The (100) surface of PtNiSi2 in Pmn21 (5.2 Å film) was studied in DFT-PBE, where its electron work function equals 4.8 eV.